DFT results

Ba6LaYB6O18 (R-3); r2SCAN; net magnetic moment: 0.0 μB/atom
CuPSe (Pnma); r2SCAN; net magnetic moment: 0.0 μB/atom